Simulation summary

LDA predicts that orthorhombic Li5NBr2 (space group Immm, orthorhombic) (12 GPa) has a frequency of the lowest Γ-point optical mode (negative values denote imaginary frequencies) of 103.6 cm^-1, a mean electronic dielectric constant ε∞ of 4.347 and a zero-frequency electronic refractive index (directional average) of 2.085.

MACE-MPA-0 (machine-learned potential) predicts that cubic In4Co4BiSb3 (space group P-43m, cubic) has a frequency of the lowest Γ-point optical mode (negative values denote imaginary frequencies) of 59.64 cm^-1.

GGA-PBEsol predicts that famatinite-type Cu3AsSe4 (shear strain of +1.5% between the [110] and [001] directions) has a frequency of the lowest Γ-point optical mode (negative values denote imaginary frequencies) of 61.56 cm^-1.

GGA-PBEsol gives tetragonal Sc3Cu2Al (space group P4/mmm, tetragonal) a frequency of the lowest Γ-point optical mode (negative values denote imaginary frequencies) of 99.21 cm^-1.

r²SCAN predicts that monoclinic Ca4O3F2 (space group C2/m, monoclinic) has a frequency of the lowest Γ-point optical mode (negative values denote imaginary frequencies) of 131.6 cm^-1, an average κL at 300 K of 7.653 W/(m·K) and a directionally averaged lattice thermal conductivity at 300 K without isotope scattering of 7.721 W/(m·K).

In experiments on unstrained SrTiO3 (Pm-3m), the refractive index is 2.409 (single crystal, at 589 nm, Verneuil boule). In experiments on unstrained SrTiO3 (perovskite, Pm-3m), the electronic permittivity is 5.2. GGA-PBEsol gives rhombohedral SrTiO3 (space group R-3, rhombohedral) ((10-10) in-plane biaxial strain of -1.5%) a frequency of the lowest Γ-point optical mode (negative values denote imaginary frequencies) of 139.5 cm^-1, a mean electronic dielectric constant ε∞ of 4.716 and a zero-frequency electronic refractive index (directional average) of 2.172.

r²SCAN predicts that Fe3Ge (space group Pm-3m) (+1.6% biaxial strain in the (001) plane) has a frequency of the lowest Γ-point optical mode (negative values denote imaginary frequencies) of 183.8 cm^-1.

r²SCAN predicts that cubic PtCu2 (space group Fm-3m, cubic) has a frequency of the lowest Γ-point optical mode (negative values denote imaginary frequencies) of 171.3 cm^-1.

HSE gives wurtzite-kesterite Cu2ZnSiS4 a frequency of the lowest Γ-point optical mode (negative values denote imaginary frequencies) of 67.64 cm^-1.

SevenNet-l3i5 (machine-learned potential) predicts that TiMoGe2Si2 (space group Amm2) has a frequency of the lowest Γ-point optical mode (negative values denote imaginary frequencies) of 77.73 cm^-1.

GGA-PBEsol gives tetragonal Sr2Cu2CdO2Se2 (space group I4/mmm, tetragonal) (in the unit cell of Sr2Cu2ZnO2Se2) a frequency of the lowest Γ-point optical mode (negative values denote imaginary frequencies) of -211.3 cm^-1.

r²SCAN+D3(BJ)-ATM predicts that trigonal LiInRuH6 (space group P312, trigonal) has a frequency of the lowest Γ-point optical mode (negative values denote imaginary frequencies) of 82.29 cm^-1, a mean electronic dielectric constant ε∞ of 4.973, a zero-frequency electronic refractive index (directional average) of 2.230 and a signed birefringence (nε − nω) of -0.504.